First-principles data

With r2SCAN+U, we obtain for monoclinic thallium copper iron fluoride TlCuFeF₆ [C2] an unsigned on-site spin magnetic moment (Cu, w/ SOC) of 0.77 μB, an unsigned on-site spin magnetic moment (Fe, w/ SOC) of 4.03 μB and a total spin moment (SOC included) of 4.00 μB per formula unit.
Calculations on tetragonal magnesium ruthenium germanide MgRuGe [P4/nmm] with r2SCAN meta-GGA yield an imaginary part of the dielectric constant due to interband transitions at 0.5 eV of 9.7, an imaginary part of the dielectric constant due to interband transitions at 0.75 eV of 11, an imaginary part of the dielectric constant due to interband transitions at 1 eV of 14, an imaginary part of the dielectric constant due to interband transitions at 1.25 eV of 18, an imaginary part of the dielectric constant due to interband transitions at 1.5 eV of 31 and an imaginary part of the dielectric constant due to interband transitions at 2 eV of 22.
Calculations on orthorhombic strontium rhodium arsenide Sr₃Rh₆As₅ [Pmmn] with r2SCAN meta-GGA yield a DOS(EF) of 0.41 per eV per atom.
Calculations on triclinic C₈H₇Cl₂N₃S [P1̄] with r2SCAN+rVV10 yield a single-crystal elastic constant C44 of 10.0 GPa, a single-crystal elastic constant C55 of 6.9 GPa, a single-crystal elastic constant C66 of 4.0 GPa, a single-crystal elastic constant C14 of 2.1 GPa, a single-crystal elastic constant C15 of 0.8 GPa and a single-crystal elastic constant C16 of 0.8 GPa.
Calculations on monoclinic WCsOBr₄ [C2] with r2SCAN+U+rVV10 shifted to the HSE06 gap yield a calculated absorption edge offset above Eg of 0.64 eV, a photon energy at which the direct absorption coefficient reaches 10 μm⁻¹ of 2.99 eV, a direct-transition absorption coefficient α(589 nm) of 0.43 per μm and an ideal PCE at 0.5 μm absorber thickness (direct transitions only) of 14.5 %.
Calculations on orthorhombic Bi₂CdBaKCs [Pmc2₁] with r2SCAN+rVV10 yield a Bader volume averaged over Cs sites of 43.5 Å3, a Bader volume averaged over K sites of 26.8 Å3, a Bader volume averaged over Ba sites of 30.4 Å3, a Bader volume averaged over Cd sites of 30.0 Å3 and a Bader volume averaged over Bi sites of 56.2 Å3.
With r2SCAN+rVV10, we obtain for K3BSe3 [C2/c] an effective mass of electrons of 1.90 mₑ.
Calculations on C8H9FN6O [P-1] with r2SCAN+rVV10 shifted to the HSE06 gap yield a long-wavelength refractive index of 1.79, an optical dielectric constant of 3.19, an index of refraction at 589 nm of 1.84, a Δn(λ → ∞) of 0.453, a birefringence (λ = 589 nm) of 0.512 and a V-number of 21.
With r2SCAN meta-GGA, we obtain for tetragonal Y-Mg-Ag compound YMg₈Ag₄ [I4/mmm] a λ_dip (reflectance) of 520 nm and a reflectivity at the dip of 58 %.
Calculations on BaTe [P63/mmc] with r2SCAN+rVV10 yield an effective mass of electrons of 0.46 mₑ.
Calculations on tetragonal iron plutonium nitride Fe₂Pu₃N₆ [I4/mmm] with r2SCAN meta-GGA yield a spontaneous magnetization of 0.032 T and a spin polarization at EF of 54 %.
With r2SCAN + spin-orbit coupling, we obtain for orthorhombic ZrSe₂O₈ [Pnma] a hole-band spin splitting of 0.00 meV, a VB spin-splitting coefficient α of 0.00 eV Å, a conduction-electron spin splitting of 0.00 meV and a conduction-band spin-splitting constant α of 0.00 eV Å.
With r2SCAN meta-GGA, we obtain for the 193Ir Mössbauer spectrum of tetragonal Hf-Ti-Ir compound HfTi₂Ir₃ [P4/mmm] a mean IS (vs. metallic Ir) of 1.18 mm/s.
Calculations on orthorhombic Au-Zn-Ga compound AuZn₄Ga [Imma] with r2SCAN meta-GGA yield a hyperbolic window width of 0.00 eV and an average imaginary part of the interband relative permittivity (800–2500 nm) of 60.
With r2SCAN meta-GGA, we obtain for tetragonal Mg-Sn compound MgSn₄ [I4/mmm] a shear modulus μ of 20.1 GPa, a Young's modulus of 52.4 GPa, a lateral contraction ratio ν of 0.30, a mass density of 5.66 g/cm^3, a bulk modulus under hydrostatic loading of 44.6 GPa and a universal anisotropy index A^U of 0.94.
With r2SCAN+rVV10, we obtain for monoclinic ordered TiSe₀.₅S₁.₅ [Pm] a reflectivity (450 nm) of 24 %, a reflectivity (550 nm) of 43 %, a reflectivity (633 nm) of 47 % and a reflectivity (650 nm) of 46 %.
Calculations on triclinic Ca-La-Ir compound CaLa₃Ir [P1̄] with r2SCAN meta-GGA yield a single-crystal elastic constant C11 of 32.7 GPa, a single-crystal elastic constant C12 of 11.0 GPa, a single-crystal elastic constant C13 of 12.3 GPa, a single-crystal elastic constant C22 of 44.4 GPa, a single-crystal elastic constant C23 of 12.5 GPa and a single-crystal elastic constant C33 of 37.7 GPa.
With r2SCAN meta-GGA, we obtain for tetragonal lanthanum gold gallium silicide La₂Au₄GaSi₃ [P4̄m2] an incompressibility of 112 GPa.
Calculations on Ce3Sn7 [Cmmm] with r2SCAN meta-GGA yield a Ce 5d partial density of states at the Fermi level per eV per Ce atom of 0.30, a Ce 4f partial density of states at the Fermi level per eV per Ce atom of 0.94, a Sn 5s partial density of states at the Fermi level per eV per Sn atom of 0.037 and a Sn 5p partial density of states at the Fermi level per eV per Sn atom of 0.25.
Calculations on trigonal yttrium platinum chromium oxide YPtCrO₆ [P3̄1c] with HSE06 hybrid DFT yield a calculated bandgap energy of 0.7 eV.
With r2SCAN meta-GGA, we obtain for tetragonal Y-Al-Bi compound Y₅Al₂Bi [I4/mcm] a DOS at EF with SOC of 0.72 per eV per atom.
Calculations on hexagonal rubidium molybdenum selenide RbMo₃Se₃ [P6₃/m] with r2SCAN meta-GGA yield a Mo 4d partial density of states at the Fermi level per eV per Mo atom of 0.020 and a Se 4p partial density of states at the Fermi level per eV per Se atom of 0.003.
Calculations on the 119Sn Mössbauer spectrum of tetragonal Ba-Rh-Ir-Sn compound Ba₂RhIr₃Sn₄ [P4̄m2] with r2SCAN meta-GGA yield a mean IS (vs. CaSnO₃ or SnO₂) of 1.72 mm/s.
Calculations on AuZn3 [P63/mmc] with r2SCAN meta-GGA yield an average imaginary part of the interband relative permittivity (800–2500 nm) of 22.